Q: What does r2SCAN+U give for Ca₃MnFe₂O₈ (calcium manganese iron oxide) in No. 4?
A: The mean atomic volume is 11.7 Å3/atom.

Q: What does r2SCAN shifted to the HSE06 gap give for ZnSnP₄O₁₂ in No. 15?
A: The direct-transition absorption onset at α = 1 × 10⁴ cm⁻¹ is 5.36 eV, the theoretical optical absorption onset relative to E_g is 0.10 eV, the direct-transition absorption onset at α = 10 × 10⁴ cm⁻¹ is 5.41 eV, the coefficient of direct absorption for 589 nm light is 0.00 per μm and the maximum theoretical PV efficiency for a 0.5-micrometer-thick absorber (direct absorption only) is 0.0 %.

Q: What does r2SCAN give for Ir-193 Mossbauer data on intermetallic WIr₂Al₈ in No. 71?
A: The Ir isomer shift relative to Ir metal is 0.40 mm/s.

Task: estimate the r2SCAN result for RuRhPt2 in R3m.
Answer: 4d-projected electron count per Ru site in the occupied bands 7.1, occupied Ru 4d band centre relative to E_F -3.19 eV, 4d-projected electron count per Rh site in the occupied bands 8.1, occupied Rh 4d band centre relative to E_F -3.22 eV, 5d-projected electron count per Pt site in the occupied bands 8.9 and occupied Pt 5d band centre relative to E_F -3.72 eV

Task: estimate the r2SCAN result for intermetallic Hf₃NbGa₂ in No. 65.
Answer: absolute value of the nuclear quadrupole coupling constant of gallium 7.45 MHz and highest ν_NQR(Ga) 3.73 MHz

Task: estimate the r2SCAN result for intermetallic InGa₂ in No. 74.
Answer: hyperbolic window width 0.00 eV and average interband dielectric loss factor ε″ over the 800–2500 nm band 95

Q: What does r2SCAN give for Sr2CuNpO6 in C2/m?
A: The ΔE_hull is 31 meV atom⁻¹, the E_coh is 5.64 eV atom⁻¹, the mass density is 6.89 g/cm3 and the ΔE_f with SOC is -2.779 eV atom⁻¹.

Q: What does r2SCAN+SOC give for C4H8ClLiO2 in P212121?
A: The energy separation of the spin-split valence bands is 1 meV and the magnitude of the conduction-band spin splitting is 0.00 meV.

Q: What does HSE06 give for C₆H₄O₂NCl (nitrochlorobenzene) in No. 2?
A: The theoretical minimum direct energy gap is 4.22 eV and the bandgap calculated with spin–orbit coupling (SOC) is 4.08 eV.

Task: estimate the r2SCAN result for PrIr3B2 in P6/mmm.
Answer: shear modulus G 76.2 GPa, E-modulus 206 GPa, Poisson's ratio 0.35, mass density 14.8 g/cm3, bulk modulus B 207 GPa and A_U 15

Task: estimate the r2SCAN result for Ti3ZnCN in P-3m1.
Answer: 2p-projected electron count per N site in the occupied bands 4.2 and occupied N 2p band centre relative to E_F -5.64 eV

Task: estimate the r2SCAN result for Dy2Cr2C3 in C2/m (remark: metallic, and in good metals electrons carry most of the heat).
Answer: ratio of bulk modulus to shear modulus 2.03, longitudinal wave velocity 5.63 km s⁻¹, shear sound velocity 3.07 km s⁻¹, mean sound velocity v_m 3.42 km s⁻¹, Debye characteristic temperature 429 K and minimum lattice thermal conductivity 1.2 W/(m K)